Calculated properties

Bi16GeO19(SO3)7 (P1), (01-1) surface by r²SCAN → surface energy 0.5 J/m2
AlPt6Fe5(010) surface (No. 65) by r²SCAN → surface energy 2.2 J/m2
A15 V3Sb(210) surface by r²SCAN → surface energy 2.2 J/m2
Co2CeGe2(102) surface (No. 139) by r²SCAN → surface energy 1.5 J/m2
Co15Mn2Y2(10-11) surface (No. 166) by r²SCAN → surface energy 2.0 J/m2
elpasolite LuLiCs2Cl6(111) surface by r²SCAN → surface energy 0.2 J/m2
hcp La(20-21) surface (No. 194) by r²SCAN → surface energy 0.8 J/m2
BeSiAs2(010) surface (No. 33) by r²SCAN+rVV10 → surface energy 1.0 J/m2
Zn3TeS2(101) surface (No. 9) by r²SCAN+rVV10 → surface energy 0.6 J/m2
Ba4H6O(111) surface (No. 137) by r²SCAN → surface energy 0.4 J/m2
AlSiTe3(0001) surface (No. 162) by r²SCAN+rVV10 → surface energy 0.1 J/m2
Al16Pd7Zr6(110) surface (No. 225) by r²SCAN+rVV10 → surface energy 1.9 J/m2
Er2SbSe(010) surface (No. 59) by r²SCAN → surface energy 0.5 J/m2
TcSc3(11-21) surface (No. 194) by r²SCAN (remark: perhaps lowered by a distortion) → surface energy 1.2 J/m2
ZnRh2Y2(011) surface (No. 71) by r²SCAN → surface energy 1.4 J/m2
Sc4AsS2 (Cmcm), (131) surface by r²SCAN → surface energy 1.0 J/m2